Simulation summary

* Er2Co2Al (space group Immm): r2SCAN meta-GGA mean Bader atomic volume of erbium 16.5 Å^3, mean Bader atomic volume of cobalt 20.9 Å^3, mean Bader atomic volume of aluminum 15.4 Å^3
* C4H4AgN3O2 (space group Pca2_1): r2SCAN+rVV10 mean Bader atomic volume of silver 21.1 Å^3, mean Bader atomic volume of carbon 7.3 Å^3, mean Bader atomic volume of oxygen 16.3 Å^3, mean Bader atomic volume of nitrogen 11.6 Å^3, mean Bader atomic volume of hydrogen 5.6 Å^3
* Cu3Au-type InMg3: r2SCAN meta-GGA mean Bader atomic volume of magnesium 11.0 Å^3, mean Bader atomic volume of indium 56.0 Å^3
* GeN2I2 (space group C2/m): r2SCAN+rVV10 mean Bader atomic volume of germanium 19.1 Å^3, mean Bader atomic volume of nitrogen 19.7 Å^3, mean Bader atomic volume of iodine 45.3 Å^3
* Mn2Pd5In (space group Pbam): r2SCAN meta-GGA mean Bader atomic volume of manganese 11.3 Å^3, mean Bader atomic volume of palladium 17.2 Å^3, mean Bader atomic volume of indium 15.2 Å^3
* SrPdSn4 (space group Cmcm): r2SCAN meta-GGA mean Bader atomic volume of strontium 20.2 Å^3, mean Bader atomic volume of palladium 21.8 Å^3, mean Bader atomic volume of tin 28.4 Å^3
* In8Mg4Ba (space group I4/mmm): r2SCAN meta-GGA mean Bader atomic volume of barium 29.2 Å^3, mean Bader atomic volume of magnesium 8.3 Å^3, mean Bader atomic volume of indium 33.9 Å^3
* Ga2RhCo (space group Fm-3m): r2SCAN meta-GGA mean Bader atomic volume of cobalt 11.8 Å^3, mean Bader atomic volume of rhodium 16.8 Å^3, mean Bader atomic volume of gallium 11.3 Å^3
* ZnMgGe (space group P4/nmm): r2SCAN meta-GGA mean Bader atomic volume of magnesium 6.9 Å^3, mean Bader atomic volume of zinc 15.5 Å^3, mean Bader atomic volume of germanium 31.4 Å^3
* CuS2O5 (space group C2/c): r2SCAN+rVV10 mean Bader atomic volume of copper 10.6 Å^3, mean Bader atomic volume of sulfur 12.6 Å^3, mean Bader atomic volume of oxygen 14.4 Å^3
* BaCa4Zn2 (space group Cmmm): r2SCAN meta-GGA mean Bader atomic volume of barium 35.9 Å^3, mean Bader atomic volume of calcium 28.6 Å^3, mean Bader atomic volume of zinc 47.7 Å^3
* Cr2KCs2Br7 (space group I4/mmm): r2SCAN+U+rVV10 mean Bader atomic volume of cesium 38.0 Å^3, mean Bader atomic volume of potassium 23.0 Å^3, mean Bader atomic volume of chromium 12.0 Å^3, mean Bader atomic volume of bromine 36.5 Å^3